Within r2SCAN molecular dynamics, one impact of a neutral 15 eV He atom on clean W(100) surface (incident along the normal, on a line that passes 0.35 Å from W 1.5 Å below the top and 1.87 Å from W 3.1 Å below the top, slab at 0 K, depths below the host's highest atom, negative above it) (remark: one trajectory, not a mean) is found to have a depth of the projectile at t = 0.5 fs of -2.77 Å, a depth of the projectile at t = 2.9 fs of -2.12 Å, a depth of the projectile at t = 5.4 fs of -1.47 Å, a depth of the projectile at t = 7.9 fs of -0.82 Å, a depth of the projectile at t = 10.6 fs of -0.18 Å and a depth of the projectile at t = 14.2 fs of 0.45 Å.
Within ωB97X-D3(BJ), the gas-phase Rh(CH2CHCH2)(CO)2···Si2H6 adduct formed prior to ligand exchange to RhH(CO)2 and CH2CHCH2SiH2SiH3 (spin multiplicity 1) is found to have a length of the Rh–C bond that is cleaved in the reaction of 2.16 Å, a Mayer bond order (MBO) of the Rh–C bond cleaved during the reaction of 1.59, a length of the Si–H bond that is cleaved in the reaction of 1.49 Å, a Mayer bond order (MBO) of the Si–H bond cleaved during the reaction of 0.94, a Rh–H separation for the bond created by the reaction of 3.20 Å and a MBO of the Rh–H bond that forms in the reaction of 0.00.
Within r2SCAN, interstitial O2 in a-Ga2O3 (net charge 0, triplet molecular O2, not bound to a metal through either O) (remark: a learned potential made the glass) is found to have a length of the O-O bond of 1.205 Å, a harmonic wavenumber of the highest localised defect vibration (host immobilised) of 1571 cm^-1 and an average Bader effective charge of the O in question of -0.06 e.
Within binary-encounter-Bethe (BEB) theory on Hartree-Fock orbitals with an ωB97M-V threshold, gaseous Hf(MeCp)2Me (name: methylbis(methylcyclopentadienyl)hafnium) (remark: not checked against measurements; Hartree-Fock's electronic state may differ from DFT's) is found to have a total cross section for ionization by electron impact at 8 eV of 0.783 Å², a total cross section for ionization by electron impact at 10 eV of 2.04 Å², a total cross section for ionization by electron impact at 12 eV of 4.16 Å², a total cross section for ionization by electron impact at 15 eV of 7.44 Å², a total cross section for ionization by electron impact at 20 eV of 14.6 Å² and a total cross section for ionization by electron impact at 30 eV of 25.1 Å².
Within PBEsol, B interstitial at the 1/3⟨11-20⟩{1-100} edge dislocation in hexagonal elemental ruthenium (space group P6_3/mmc) (b = 1/3⟨11-20⟩, ξ ∥ [0001], gliding on (1-100), periodic images of the defect 8.5 Å apart along the line) is found to have a d_NN(B) in the bulk of 2.01 Å and a q_Löwdin(B), bulk of -0.70 e.
Within PBEsol + Boltzmann transport with a constant mean free path, rock-salt LuTe (space group Fm-3m) (r2SCAN structure) (remark: the same calculation in r2SCAN missed its lab check; without dispersion, so weakly bound layers or chains may lie too far apart; the lattice has imaginary phonons at 295 K in one or more functionals) is found to have an ordinary low-field Hall coefficient R_H at 295 K (negative for electrons) of -2.58 ×10⁻¹⁰ m³/C.
Within r2SCAN+rVV10, a free-standing (111) slab of polar orthorhombic (Pca21) Hf0.5Zr0.5O2 with 5 cation layers (polar c axis, alternating Hf/Zr planes, Cl⁻ and H⁺ added to the positive and negative faces respectively, 1 of each per 45 Å² surface cell) (remark: not checked against measurements; sensitive to the arrangement of H; the k-mesh can miss a band edge) is found to have an E_vac − E_CBM(bulk) at the positive polar face of 3.32 eV and an electron affinity of the P− face measured from the bulk E_C of 1.89 eV.
Within optB88-vdW//r2SCAN+rVV10, the reaction [C6H17N2Si]* + Mo(MeCp)(CO)2(NO) → [C6H17N2Si]Mo(MeCp)(CO)(NO)* + CO (Mo(MeCp)(CO)2(NO) = dicarbonyl(methylcyclopentadienyl)(nitrosyl)molybdenum) at a full inhibitor layer of bis(dimethylamino)dimethylsilane (bound by SiMe2(NMe2)2 → SiC6H17N2* + ½ H2; 2.0 per nm²) on clean Mo(110) surface (lateral cell area: 1.54 nm²) (remark: not checked against measurements; the separated products may be too high) is found to have a net reaction energy with reactants and products at infinite separation of 0.90 eV.
A Zn atom (bonded to 4 O; 3.72 Å from the defect) at interstitial H (charge -1; as a hydroxyl; nearest metals Ga at 2.5 Å, Zn at 2.5 Å, In at 2.6 Å, In at 2.6 Å and Zn at 3.3 Å) in a-InGaZnO4 (cooling rate 3 K/ps) was studied in r2SCAN (remark: such values missed their lab check; a learned potential made the glass; it may ionize in a larger cell; metals trap two of the electrons, and in HSE06 such forms are almost never as stable as charge +1), where its electric quadrupole interaction constant C_Q(⁶⁷Zn) equals 16.0 MHz and its electric field gradient asymmetry parameter equals 0.38.
SiH2Cl2 adsorbed on Sc/Si-terminated ScSi(010) (axes c < a < b) was studied in rev-vdW-DF2 (remark: this method missed its lab check on binding energies; some starts fell apart, so it may be short-lived), where its harmonic Gibbs free energy of adsorption at 10 Pa and 200 °C equals -1.16 eV, its harmonic Gibbs free energy of adsorption at 10 Pa and 300 °C equals -0.92 eV and its harmonic Gibbs free energy of adsorption at 10 Pa and 400 °C equals -0.69 eV.
the addition channel of the gas-phase MoO2F2 + H2O reaction leading to MoO(OH)2F2 was studied in PW6B95-D3(BJ)//ωB97X-D3(BJ) (remark: not checked against measurements), where its ΔH‡ (298 K, singlet path, vs. separated reactants) equals 58.9 kJ mol⁻¹.
Within r2SCAN on HSE06 geometries, a pair made of F in an interstitial position and H in an interstitial position in monoclinic hafnium(IV) oxide (charge -1, spin 1/2, about C1 symmetry, nucleus: Hf with 7 O at 2.04 to 2.25 Å, 3.52 Å from the atom with the most spin) (remark: this charge is never the stable one) is found to have a site spin magnetisation (Voronoi-cell integration) of 0.015 electrons.
Ta in an interstitial position in zinc-blende Si0.5Ge0.5 (ordered alloy, lowest-energy configuration along the migration path) was studied in HSE06 (remark: not checked against measurements), where its relaxation volume for q = +1, E_F at the VBM equals 11.4 Å3 and its relaxation volume at charge +1, Fermi level at the bottom of the conduction band equals 8.6 Å3.
Within r2SCAN+rVV10, the reaction O-[C6H15Si]* + Hf(NMe2)4 → O-Hf(NMe2)3* + [C6H15Si]NMe2 (Hf(NMe2)4 = tetrakis(dimethylamido)hafnium) at a full inhibitor layer of butyl(dimethylamino)dimethylsilane (bound by SiMe2(nBu)(NMe2) + H* → SiC6H15* + C2H7N; 2.1 per nm²), less one molecule per cell, on amorphous SiO2 with 4.1×10¹⁴ OH/cm² (lateral cell area: 1.45 nm²) (remark: not checked against measurements; one patch of a glass that a learned potential made; the slab has a lower form) is found to have a reaction energy to the adsorbed products, relative to the separated reactants of -0.65 eV and a net reaction energy with reactants and products at infinite separation of -0.09 eV.
Within PBE0-D3(BJ) on r2SCAN+rVV10 geometries, the reaction Si-N + H2 → Si-H + H-N of one molecule with one Si-N bond in amorphous Si2N2O (at one 1.75 Å bond picked as typical, with the attacked Si bonded to 1 O and 3 N, and the leaving N to 3 Si at angles of 119° and 132° to the bond) (remark: not checked against measurements; a learned potential made the glass) is found to have a reactant complex energy with respect to the isolated molecule and the empty glass of 0.36 eV.
the reaction CH3CO* → CH3C* + O* on Co/Si-terminated CoSi2(110) was studied in RPBE//rev-vdW-DF2 (remark: not checked against measurements), where its reaction energy at infinite separation of the adsorbed species equals -1.11 eV.
The reaction Ti-O + H2O → Ti-OH + H-O of one molecule with one Ti-O bond in amorphous phase of SrTiO3 (one representative bond, r = 1.87 Å, attacked atom Ti (neighbors O ×4), leaving atom O (neighbors Ti ×2, Sr ×2, angles to the bond 89°/91°/136°)) was studied in rev-vdW-DF2 on r2SCAN+rVV10 geometries (remark: not checked against measurements; a learned potential made the glass; other bonds change too; the search is unsure in glasses with a metal), where its reactant complex energy with respect to the isolated molecule and the empty glass equals 0.21 eV.
The ligand transfer O* + SF4 → O-SF3* + F*, which hands F to a top Ti atom (originally bonded to 5 O) on pristine (101) facet of anatase TiO2 (lateral cell area of 1.55 nm²) was studied in r2SCAN+rVV10 (remark: not checked against measurements; no saddle was found; the barrier from the intact adsorbed state is unknown), where its ΔE‡ relative to the initial state equals 0.00 eV.
Within HSE06, a gallium–nitrogen divacancy in alpha-gallium mononitride (charge +1, spin 1/2, about C1 symmetry, nucleus: Ga with 4 N at 1.92 to 1.95 Å, 1.92 Å from the atom with the most spin) (remark: the isotropic part lacks core polarization) is found to have a ⁶⁹Ga principal hyperfine coupling constant (smallest in magnitude) of -106 MHz, a middle principal value of A(⁶⁹Ga) by magnitude of -109 MHz and a ⁶⁹Ga A-tensor eigenvalue of largest magnitude of -111 MHz.
Within B3LYP-D4/C-PCM, the Zr-N bond-breaking reaction in wet etching of an oxidized zirconium nitride surface (modeled as the cluster Zr(OH)3-NH2) by aqueous H3PO4 (pathway with the entering group first bound to the metal, at 1 M etchant with 3 more explicit waters) (remark: this method missed its lab check; the metal has fewer neighbors than in many solids, so may react far more easily than its film; the metal may hold too few waters; ωB97M-V's barriers on metals are below measured ones) is found to have an increase in Gibbs energy at 25 °C across the pair of points setting the barrier in ωB97M-V of 44.9 kJ mol⁻¹.
A Zn atom (with a share of the trapped electrons; neighbours O at 1.93 and 2.04 Å; nearest metal Zn at 2.48 Å; 2.03 Å from the defect) at an O vacancy holding one H (charge -1; as H on metal; the missing O was bonded to 1 In and 3 Zn; nearest metals Zn at 1.9 Å, Zn at 2.0 Å, Zn at 2.1 Å, In at 2.1 Å and Zn at 3.0 Å) in amorphous In-Zn oxide (In:Zn = 1:3) was studied in LAK ΔSCF on r2SCAN geometries (remark: not checked against measurements; a learned potential made the glass; it may ionize in a larger cell; metals trap two of the electrons, and in HSE06 such forms are almost never as stable as charge +1; without the cell's charged background, about 0.2 eV higher per unit of positive charge), where its Zn 2p core-level binding energy shift relative to the Zn average in the defect-free film equals 0.39 eV.
polar orthorhombic HfO2 (space group Pca2_1) with 6.25% of the cations replaced by Si and 6.25% by Ce (σ = 0, single SQS configuration, Hf28Si2Ce2O64) was studied in r2SCAN+rVV10, where its V/N_cation equals 33.63 Å3 and its mean anion polar displacement (fluorite reference) equals 0.233 Å.
a neutral Cu atom interacting with a neutral Cs atom in vacuum (most stable electronic state found within the spin-unrestricted approach) was studied in scalar-relativistic ωB97M-V (remark: unlike r2SCAN's), where its net number of unpaired electrons at 0.6 Å equals 2 and its net number of unpaired electrons at 0.7 Å equals 0.00.
Within HSE06 ΔSCF on r2SCAN+rVV10 geometries, a surface N atom (bonded to H and Si, and to Sn of the adsorbate; accepting an H bond from N, donating an H bond to N; level with the adsorbate-free surface's top heavy atom) beside the adsorbed product of the step N-H* + Sn(NMe2)4 → N-Sn(NMe2)3* + HNMe2 on β-Si3N4(0001) with 6.0 NH2 and 6.0 NH per nm² (coverage 0.67 per nm²) (remark: its lab check passed, but had no case like this; the product may have lower forms) is found to have an E_B(N 1s) (adsorbate-free surface E_vac = 0, calibrated to one experimental line) of 401.22 eV and a XPS chemical shift of N 1s from the substrate component of 0.78 eV.